Q: What does DFT (LDA) give for the KNa<sub>2</sub>P(110) surface (Fm-3m) (12.7 Å thick film)?
A: The IP is 2.65 eV.